{"compound": "Nb(OEt)5 adsorbed on bare Cu(111)", "system": "intact molecule, surface coverage 0.67 nm^-2", "method": "vdW-DF2", "closest bonding distance of adsorbate O to surface Cu [Å]": 2.26}
{"compound": "O3/Cu2O(111), clean surface", "system": "intact molecule, surface coverage 0.81 nm^-2", "method": "r²SCAN+rVV10", "remark": "the gap nearly closes, so it's sensitive to the cell and method; distant slab atoms move, so it may depend on the cell's size; the surface is metastable, as it has a lower form", "closest bonding distance of adsorbate O to surface Cu [Å]": 1.86, "largest adsorption-induced change in O-O bond length [Å]": 0.171}